Task: estimate the r²SCAN + T-matrix and Boltzmann transport result for hydrogen replacing nitrogen (H_N) in beta-Si3N4 (threefold-axis N site (2c), charge state 0, off-site H configuration, defect density 1 × 10^20 cm^-3, isotropic average) (remark: this method missed its lab check; this method makes the pure crystal's conductivity far too high; rough, as an atom is too loosely held to be harmonic).
Answer: additional thermal resistivity at 300 K 8.3 m K/kW